{"formula": "surface-fluorinated monoclinic HfO₂(1̄11) (F areal density 18.3 nm⁻²)", "case": "one impact of a neutral 25 eV Xe atom, normal incidence at 0 K, aimed 0.1 Å off the highest Hf, the path missing an F 1.8 Å above the top by 0.54 Å and a top-level Hf by 0.10 Å", "xc": "r2SCAN molecular dynamics", "remark": "the total energy wasn't well conserved; one trajectory, not a mean", "greatest recoil energy of any of the slab's O atoms [eV]": 0.54, "greatest recoil energy of any of the slab's Hf atoms [eV]": 6.24, "greatest recoil energy of any of the slab's F atoms [eV]": 7.47}